DFT results

With DFT (LDA), we obtain for the SrZnO2 (10-10) surface [P3121] (11.4 Å thick) an E_vac − E_CBM of 2.0 eV.